CeIr₂ (Fd3̄m) | r2SCAN | enthalpy of formation: -0.82 eV per atom
Na₂ZrSe₃ (C2/m) | r2SCAN+rVV10 | enthalpy of formation: -1.54 eV per atom
chalcopyrite CdSnP2 (I-42d) | r2SCAN+rVV10 | enthalpy of formation: -0.16 eV per atom; vs expt.: formation enthalpy = -89.8 kJ/mol
Th₅As₄Se (Immm) | r2SCAN+rVV10 | enthalpy of formation: -1.64 eV per atom
BaMg₅Sb₄ (P3̄m1) | r2SCAN+rVV10 | enthalpy of formation: -0.71 eV per atom
LaNiZn (P6̄2m) | r2SCAN | enthalpy of formation: -0.35 eV per atom
Rb2PtAs2 (Cmcm) | r2SCAN+rVV10 | enthalpy of formation: -0.60 eV per atom
LaCu2Zn9 (I41/amd) | r2SCAN | enthalpy of formation: -0.29 eV per atom
Fe2WO6 (Pbcn) | r2SCAN+U+rVV10 | enthalpy of formation: -1.93 eV per atom
AuAsSe (Pnma) | r2SCAN | enthalpy of formation: 0.02 eV per atom
Au₂Bi₃ (P6₃/mmc) | r2SCAN | enthalpy of formation: 0.02 eV per atom
6H-BaFeO3 (P63/mmc) | r2SCAN | enthalpy of formation: -2.24 eV per atom
LiTaO2 (P63/mmc) | r2SCAN+rVV10 | enthalpy of formation: -2.63 eV per atom
Ag₈GaAl₂ (C2/m) | r2SCAN | enthalpy of formation: -0.02 eV per atom
Al2TiO5 (Cmc21) | r2SCAN+U | enthalpy of formation: -3.33 eV per atom; vs expt.: Al2TiO5 (Cmcm): formation enthalpy = -2607 kJ/mol (298 K)
MgRuB (Fddd) | r2SCAN | enthalpy of formation: -0.29 eV per atom
CsSbTeO₆ (P312) | HSE06 | enthalpy of formation: -1.36 eV per atom
orthorhombic barium carbonate (Pnma) | r2SCAN | enthalpy of formation: -2.45 eV per atom; vs expt.: formation enthalpy = -1213 kJ/mol (298 K)
α-silver gallium oxide | r2SCAN | enthalpy of formation: -1.42 eV per atom
Y₄Zn₃In (R3̄m) | r2SCAN | enthalpy of formation: -0.45 eV per atom
(NH₄)₈(TeBr₅F)(TeBr₆)₃ (P4mm) | HSE06+D3 | enthalpy of formation: -0.58 eV per atom
GdCd₃ (P6₃/mmc) | r2SCAN | enthalpy of formation: -0.30 eV per atom
CrNi₆Ga (P4/mmm) | r2SCAN | enthalpy of formation: -0.13 eV per atom
Zn2Si2As3P (C2) | r2SCAN | enthalpy of formation: -0.31 eV per atom